Computed values

Formula  Symmetry  Case  Functional  Surface energy [J/m²]
sillenite Bi12GeO20(110) surface  -  top layer half a plane of Bi, then 3 O  r²SCAN  0.57
hexagonal Laves phase ZrV2(10-10) surface  -  top layer Zr2V, then 2 V  r²SCAN  1.88
AlCrSbO6  P42nm  (100) surface, ending in 3 O over AlCrSb  r2SCAN+U  1.42
CoAuF6(010) surface  P-1, No. 2  top layer F, then F and F  r2SCAN+U+rVV10  0.22